compound	system	method	remark	¹¹⁵In NQCC (C_Q) [MHz]
amorphous InGaZnO$_4$ (a-InGaZnO$_4$)	In atom (bonded to 5 O; to 6 O without the defect; 2.87 Å from the defect) at an O vacancy (charge +2; the missing O was bonded to 3 In and 1 Ga; nearest metals In at 2.2 Å, Ga at 2.2 Å, In at 2.4 Å, In at 2.9 Å and Zn at 3.5 Å)	LAK on r2SCAN geometries	such values missed their lab check, which had only other elements; a learned potential made the glass	212